Task: estimate the HSE06 band edges on the r2SCAN+rVV10 line-up result for a shorted capacitor of monoclinic (P21/c) ZrO2 (001) between Ni(001) electrodes (d = 8 cation planes, strain-clamped to the polar phase, the 2-fold a axis along the polar phase's long axis, fcc Ni coherently strained to it, sharp single-domain model) (remark: this method missed its lab check).
Answer: electron barrier (mean of both interfaces) 1.48 eV and hole barrier (mean of both interfaces) 3.81 eV

Task: estimate the LDA on r2SCAN+rVV10 geometries result for a capacitor at V = 0 (film: wurtzite Zn0.67Mg0.33O (0001), both electrodes: IrAl (001) with Al termination) (8 cation layers, chemically ordered alloy with zigzag chains of the minority cation, CsCl-structured IrAl strained to fit the film, single ferroelectric domain) (remark: the same calculation in HSE06 missed its lab check; the electrode is strained by up to 6.2%; an interface reacted; a band edge is near the Fermi level in r2SCAN+rVV10, so carriers may spill into the film).
Answer: electron barrier (interface that the polarization points away from) -0.97 eV, electron barrier (interface that the polarization points toward) -0.39 eV, hole barrier (interface that the polarization points away from) 2.61 eV and hole barrier (interface that the polarization points toward) 2.03 eV

Q: What does r2SCAN+rVV10 give for a shorted capacitor of tetragonal (P4mm) PbTiO3 (001) between Pt(001) electrodes (17 cation planes thick, ending in PbO, fcc Pt strained to fit the film, abrupt single-domain model, with Ba in place of all the outermost cations at its top interface, polarized toward the top interface) (remark: the same calculation in HSE06 missed its lab check; carriers spilled into the film in r2SCAN+rVV10, so barriers and fields reflect a pinned band edge, not the interface)?
A: The electron barrier (interface that the polarization points away from) is 1.17 eV, the electron barrier (interface that the polarization points toward) is -0.07 eV, the hole barrier (interface that the polarization points away from) is 0.82 eV and the hole barrier (interface that the polarization points toward) is 2.06 eV.

Task: estimate the r2SCAN+rVV10 result for a shorted capacitor of polar (Pca21) Hf0.5Zr0.5O2 (001) on Ti-ended TiN(111) and under Nb-ended NbN(111) (8 cation planes thick, ordered alloy, rock-salt TiN and rock-salt NbN strained to fit the film, abrupt single-domain model, polarization counted from cubic fluorite, polarized away from the top interface) (remark: the same calculation in HSE06 missed its lab check; an electrode reconstructed; the film became distorted at an interface).
Answer: electron barrier (interface that the polarization points away from) 1.00 eV, electron barrier (interface that the polarization points toward) 0.39 eV, hole barrier (interface that the polarization points away from) 3.58 eV and hole barrier (interface that the polarization points toward) 4.19 eV

Task: estimate the TASK on r2SCAN+rVV10 geometries result for a shorted capacitor of wurtzite Al0.67Sc0.33N (0001) between Pt(111) electrodes (8 cation planes thick, ordered alloy with zigzag chains of the rarer cation, fcc Pt strained to fit the film, abrupt single-domain model, with Al in place of the metal of the electrode's first plane at its top interface, polarized away from the top interface) (remark: the same calculation in HSE06 missed its lab check; an electrode reconstructed).
Answer: electron barrier (interface that the polarization points away from) 2.66 eV, electron barrier (interface that the polarization points toward) 2.70 eV, hole barrier (interface that the polarization points away from) 1.32 eV and hole barrier (interface that the polarization points toward) 1.27 eV

Q: What does TASK on r2SCAN+rVV10 geometries give for a zero-bias junction of FE ZrO2(001) (Pca2_1) with N-terminated HfN(111) on both sides (tFE = 8 cation layers, B1-HfN strained to the FE lattice, abrupt monodomain model, P vs. cubic fluorite) (remark: the same calculation in HSE06 missed its lab check; an electrode reconstructed)?
A: The electron barrier (interface that the polarization points away from) is 2.32 eV, the electron barrier (interface that the polarization points toward) is 2.27 eV, the hole barrier (interface that the polarization points away from) is 2.81 eV and the hole barrier (interface that the polarization points toward) is 2.85 eV.

Q: What does LDA on r2SCAN+rVV10 geometries give for a tetragonal P4mm PbZr0.5Ti0.5O3(001) ferroelectric capacitor with Ir(001) electrodes under short-circuit boundary conditions (thickness 17 cation planes, (Zr,Ti)O2 terminal planes, ordered Zr/Ti alloy, electrode fcc Ir matched to the film lattice, ideal abrupt monodomain model) (remark: the same calculation in HSE06 missed its lab check; carriers spilled into the film in r2SCAN+rVV10, so barriers and fields reflect a pinned band edge, not the interface)?
A: The electron barrier (interface that the polarization points away from) is 0.88 eV, the electron barrier (interface that the polarization points toward) is -0.17 eV, the hole barrier (interface that the polarization points away from) is 1.47 eV and the hole barrier (interface that the polarization points toward) is 2.53 eV.

Q: What does HSE06 band edges on the r2SCAN+rVV10 line-up give for a shorted capacitor of wurtzite Al0.67Sc0.33N (0001) on W(110) and under Al(111) (8 cation planes thick, ordered alloy with zigzag chains of the rarer cation, bcc W and fcc Al strained to fit the film, abrupt single-domain model, polarized away from the top interface) (remark: this method missed its lab check; an electrode reconstructed)?
A: The electron barrier (interface that the polarization points away from) is 1.34 eV, the electron barrier (interface that the polarization points toward) is 1.83 eV, the hole barrier (interface that the polarization points away from) is 2.98 eV and the hole barrier (interface that the polarization points toward) is 2.49 eV.

Q: What does HSE06 band edges on the r2SCAN+rVV10 line-up give for a zero-bias junction of FE HfO2(001) (Pca2_1) with Ti-terminated TiN(111) on both sides (8 cation planes thick, rock-salt TiN strained to fit the film, abrupt single-domain model, polarization counted from cubic fluorite, with 1/2 O added for each outermost cation at its top interface, polarized toward the top interface) (remark: this method missed its lab check)?
A: The electron barrier (interface that the polarization points away from) is 1.51 eV, the electron barrier (interface that the polarization points toward) is 1.29 eV, the hole barrier (interface that the polarization points away from) is 4.62 eV and the hole barrier (interface that the polarization points toward) is 4.83 eV.

Task: estimate the RPBE on r2SCAN+rVV10 geometries result for the Ru/o-Hf0.5Zr0.5O2/Ru stack in short circuit ((111)-oriented Pca2_1 film, (0001)-oriented metal) (6 cation planes thick, ordered alloy, hcp Ru strained to fit the film, abrupt single-domain model, polarization counted from cubic fluorite, with Ge in place of all the outermost cations at its top interface, polarized away from the top interface) (remark: the same calculation in HSE06 missed its lab check).
Answer: electron barrier (interface that the polarization points away from) 2.22 eV, electron barrier (interface that the polarization points toward) 1.82 eV, hole barrier (interface that the polarization points away from) 1.82 eV and hole barrier (interface that the polarization points toward) 2.21 eV

Task: estimate the PBEsol with a finer k-mesh on r2SCAN+rVV10 geometries result for a metal–ferroelectric–metal stack (P4mm PbZr0.5Ti0.5O3 (001) film, TiC (001) electrodes, short-circuited) (17 cation planes thick, ending in PbO, ordered alloy, rock-salt TiC strained to fit the film, abrupt single-domain model) (remark: the same calculation in HSE06 missed its lab check; the electrode is strained by up to 7.7%; a band edge is near the Fermi level in r2SCAN+rVV10, so carriers may spill into the film).
Answer: electron barrier (interface that the polarization points away from) 1.34 eV, electron barrier (interface that the polarization points toward) 0.02 eV, hole barrier (interface that the polarization points away from) 1.08 eV and hole barrier (interface that the polarization points toward) 2.40 eV

Q: What does HSE06 band edges on the r2SCAN+rVV10 line-up give for a shorted capacitor of polar (Pca21) Hf0.5Zr0.5O2 (001) on Ti-ended TiN(111) and under Ta-ended TaN(111) (8 cation planes thick, ordered alloy, rock-salt TiN and rock-salt TaN strained to fit the film, abrupt single-domain model, polarization counted from cubic fluorite, polarized away from the top interface) (remark: this method missed its lab check; an electrode reconstructed; the film became distorted at an interface)?
A: The electron barrier (interface that the polarization points away from) is 1.43 eV, the electron barrier (interface that the polarization points toward) is 0.77 eV, the hole barrier (interface that the polarization points away from) is 4.31 eV and the hole barrier (interface that the polarization points toward) is 4.97 eV.

Task: estimate the HSE06 band edges on the r2SCAN+rVV10 line-up result for a shorted capacitor of polar (Pca21) ZrO2 (111) between Ru(0001) electrodes (6 cation planes thick, hcp Ru strained to fit the film, abrupt single-domain model, polarization counted from cubic fluorite, with 1 O added for each outermost cation at its top interface, polarized toward the top interface) (remark: this method missed its lab check).
Answer: electron barrier (interface that the polarization points away from) 2.04 eV, electron barrier (interface that the polarization points toward) 2.56 eV, hole barrier (interface that the polarization points away from) 3.48 eV and hole barrier (interface that the polarization points toward) 2.96 eV

Q: What does LDA on r2SCAN+rVV10 geometries give for a shorted capacitor of polar (Pca21) Hf0.5Zr0.5O2 (001) on Ti-ended TiN(111) and under Ta(110) (8 cation planes thick, ordered alloy, rock-salt TiN and bcc Ta strained to fit the film, abrupt single-domain model, polarization counted from cubic fluorite, polarized toward the top interface) (remark: the same calculation in HSE06 missed its lab check)?
A: The electron barrier (interface that the polarization points away from) is 0.78 eV, the electron barrier (interface that the polarization points toward) is 1.41 eV, the hole barrier (interface that the polarization points away from) is 3.22 eV and the hole barrier (interface that the polarization points toward) is 2.59 eV.

Q: What does PBEsol on r2SCAN+rVV10 geometries give for a tetragonal P4mm BaTiO3(001) ferroelectric capacitor with Pt(001) electrodes under short-circuit boundary conditions (BaO-terminated film of 25 cation planes between fcc Pt electrodes strained to fit it, abrupt single-domain) (remark: the same calculation in HSE06 missed its lab check)?
A: The electron barrier (interface that the polarization points away from) is 0.46 eV, the electron barrier (interface that the polarization points toward) is 0.90 eV, the hole barrier (interface that the polarization points away from) is 1.37 eV and the hole barrier (interface that the polarization points toward) is 0.93 eV.

Task: estimate the PBEsol with a finer k-mesh on r2SCAN+rVV10 geometries result for a wurtzite-type ZnO(0001) layer contacted on both sides by grounded WSi2(110) electrodes (film of 8 cation planes, tetragonal WSi2 strained to lattice-match the film, no interface intermixing, single ferroelectric domain) (remark: the same calculation in HSE06 missed its lab check; the electrode is strained by up to 5.8%; carriers spilled into the film in r2SCAN+rVV10, so barriers and fields reflect a pinned band edge, not the interface).
Answer: electron barrier (interface that the polarization points away from) -0.85 eV, electron barrier (interface that the polarization points toward) 0.06 eV, hole barrier (interface that the polarization points away from) 1.56 eV and hole barrier (interface that the polarization points toward) 0.64 eV

Task: estimate the RPBE on r2SCAN+rVV10 geometries result for a zero-bias junction of FE HfO2(001) (Pca2_1) with Ti-terminated TiB2(0001) on both sides (8 cation layers thick, AlB2-type TiB2 strained to match the film, abrupt interfaces, single domain, polarization referenced to cubic fluorite) (remark: the same calculation in HSE06 missed its lab check).
Answer: electron barrier (interface that the polarization points away from) 1.02 eV, electron barrier (interface that the polarization points toward) 0.64 eV, hole barrier (interface that the polarization points away from) 3.51 eV and hole barrier (interface that the polarization points toward) 3.89 eV

Q: What does LDA on r2SCAN+rVV10 geometries give for a tetragonal P4mm PbZr0.5Ti0.5O3(001) ferroelectric capacitor with Cr(001) electrodes under short-circuit boundary conditions (17 cation planes thick, ending in (Zr,Ti)O2, ordered alloy, bcc Cr strained to fit the film, abrupt single-domain model) (remark: the same calculation in HSE06 missed its lab check; carriers spilled into the film in r2SCAN+rVV10, so barriers and fields reflect a pinned band edge, not the interface)?
A: The electron barrier (interface that the polarization points away from) is 0.44 eV, the electron barrier (interface that the polarization points toward) is -0.11 eV, the hole barrier (interface that the polarization points away from) is 1.91 eV and the hole barrier (interface that the polarization points toward) is 2.46 eV.

Task: estimate the TASK on r2SCAN+rVV10 geometries result for a short-circuited metal-ferroelectric-metal capacitor with (001)-oriented Pca21 Hf0.5Zr0.5O2 and RuAl(110) electrodes (8-cation-plane ordered film, CsCl-type RuAl strained to the film lattice, abrupt single-domain model, cubic fluorite as the zero of polarization, 1/2 F added for every outermost cation at the top interface, P directed toward it) (remark: the same calculation in HSE06 missed its lab check).
Answer: electron barrier (interface that the polarization points away from) 2.04 eV, electron barrier (interface that the polarization points toward) 2.56 eV, hole barrier (interface that the polarization points away from) 3.29 eV and hole barrier (interface that the polarization points toward) 2.77 eV

Task: estimate the HSE06 band edges on the r2SCAN+rVV10 line-up result for a wurtzite-phase Al0.86Sc0.14N(0001) layer between two iridium (111) contacts held at the same potential (sharp-interface monodomain model, 8 cation planes, ordered supercell with zigzag minority-cation chains, Ir (fcc, Fm-3m) strained to the film's in-plane cell) (remark: this method missed its lab check).
Answer: electron barrier (interface that the polarization points away from) 2.56 eV, electron barrier (interface that the polarization points toward) 2.86 eV, hole barrier (interface that the polarization points away from) 2.29 eV and hole barrier (interface that the polarization points toward) 2.00 eV